Calculated properties

Cs$_2$B$_2$S$_3$O$_{13}$ in P2$_1$/c; r2SCAN; electron density of states mass: 0.56 m_e; effective density of conduction states at 300 K: 1e+19 per cm³; distance to the next conduction band: 0.57 eV; hole mass: 17 m_e; hole density of states mass: 14 m_e; effective density of valence states at 300 K: 1.3e+21 per cm³
K$_2$CeCuCl$_8$ in P$\bar{1}$; r2SCAN+rVV10; electron density of states mass: 34 m_e; effective density of conduction states at 300 K: 4.9e+21 per cm³; distance to the next conduction band of its spin: 0.01 eV; hole mass: 14 m_e; hole density of states mass: 9.3 m_e; effective density of valence states at 300 K: 7.1e+20 per cm³
NaCa$_2$ReN$_4$ in Pmn2$_1$; r2SCAN; electron density of states mass: 6.0 m_e; effective density of conduction states at 300 K: 3.6e+20 per cm³; distance to the next conduction band: 0.00 eV; hole mass: 5.6 m_e; hole density of states mass: 11 m_e; effective density of valence states at 300 K: 9.3e+20 per cm³
C14H15FeNO2 in P21; r2SCAN+rVV10; electron density of states mass: 6.9 m_e; effective density of conduction states at 300 K: 4.5e+20 per cm³; distance to the next conduction band: 0.00 eV; hole density of states mass: 25 m_e; effective density of valence states at 300 K: 3.1e+21 per cm³; distance to the next valence band: 0.00 eV
Rb$_3$Eu(BO$_3$)$_2$ in Pnnm; r2SCAN; electron density of states mass: 4.1 m_e; effective density of conduction states at 300 K: 2.1e+20 per cm³; distance to the next conduction band of its spin: 0.00 eV; distance to the conduction bottom of the other spin: 3.28 eV; hole mass: 2.6 m_e; hole density of states mass: 2.9 m_e
InRuO$_4$ in P2$_1$/c; r2SCAN; electron density of states mass: 5.4 m_e; effective density of conduction states at 300 K: 3.2e+20 per cm³; distance to the next conduction band of its spin: 0.00 eV; hole mass: 4.0 m_e; hole density of states mass: 10 m_e; effective density of valence states at 300 K: 8.2e+20 per cm³
Ac$_6$PuO$_{12}$ in R$\bar{3}$; r2SCAN; electron density of states mass: 15 m_e; effective density of conduction states at 300 K: 1.4e+21 per cm³; distance to the next conduction band of its spin: 0.00 eV; distance to the conduction bottom of the other spin: 0.62 eV; hole mass: 22 m_e; hole density of states mass: 7.5 m_e
gammaII-Li$_2$FeSiO$_4$; r2SCAN+U; electron density of states mass: 0.65 m_e; effective density of conduction states at 300 K: 1.3e+19 per cm³; distance to the next conduction band of its spin: 0.24 eV; hole density of states mass: 28 m_e; effective density of valence states at 300 K: 3.7e+21 per cm³; distance to the next valence band of its spin: 0.00 eV